Calculated properties

B at the Si position neighboring B at the Ge position (B_Si–B_Ge) in zinc-blende SiGe (ordered alloy) was studied in r2SCAN (remark: at or just beyond a band edge in HSE06), where its ε(0/2−) − Ev equals -0.13 eV.
Within r2SCAN, Si at the Hf position neighboring Mg at the Hf position (Si_Hf–Mg_Hf) in ferroelectric orthorhombic hafnium dioxide is found to have an ε(2−/3−) − Ev of 4.29 eV.
Mg at the Ga position (Mg_Ga) in tetragonal GaAlP₂ [P-4m2] was studied in DD-RSH-CAM, where its ε(0/−) − Ev equals 0.06 eV and its Ec − ε(0/−) equals 2.34 eV.
A vacancy on the Li sublattice (V_Li) in trigonal LiInMo₃O₈ [P3m1] was studied in r²SCAN with HSE06 band edges (remark: further charges may be stable), where its ε(0/−) − Ev equals 0.79 eV and its Ec − ε(0/−) equals 1.90 eV.
F at the O position (F_O) in γ-tantalum oxide nitride (crystallographic site 4i, (x, y, z) = (0.14, 0, 0.51)) was studied in r²SCAN with HSE06 band edges (remark: further charges may be stable), where its ε(+/0) − Ev equals 3.36 eV and its Ec − ε(+/0) equals 0.01 eV.
Within DD-RSH-CAM, interstitial Ge in Al2Ge2O7 [C2/c] (remark: further charges may be stable) is found to have an ε(4+/2+) − Ev of 3.03 eV, an Ec − ε(4+/2+) of 4.92 eV, an ε(2+/0) − Ev of 5.33 eV and an Ec − ε(2+/0) of 2.61 eV.
Si at the Sb position (Si_Sb) in cubic K₂AgSb₃O₉ [Pn-3] was studied in HSE06 (remark: further charges may be stable), where its ε(0/−) − Ev equals 1.03 eV and its Ec − ε(0/−) equals 1.88 eV.
Within r²SCAN+rVV10 with HSE06 band edges, K at the Ba position (K_Ba) in rock-salt barium sulphide [Fm-3m] (remark: further charges may be stable) is found to have an ε(0/−) − Ev of 0.48 eV and an Ec − ε(0/−) of 2.64 eV.